First-principles data

rev-vdW-DF2 gives nitrogen diffusion from below toward the Mo(111) surface (the most weakly bound atom of an adsorbed layer of 9.7 N atoms/nm² (5 per cell), with the others left on the surface, from its most stable site up to 2.15 Å deep to that on the surface) (remark: not checked against measurements; the layer reconstructs the surface, and other reconstructions may be lower; metastable, as a structure with one of the layer's atoms under the surface lies lower; a whole plane shifted sideways, so it may depend on the slab's size; rough, as the saddle is mainly a motion of other atoms; the saddle leads to a state with another adatom moved) a ZPE correction to the activation energy of -0.03 eV and a frequency factor at 300 °C of 8.3e+12 s⁻¹.